First-principles data

rev-vdW-DF2 run on (100)-oriented SnPb₂CGe₂ surface (I-4m2), film 6.2 angstroms in thickness finished: work function = 3.97 eV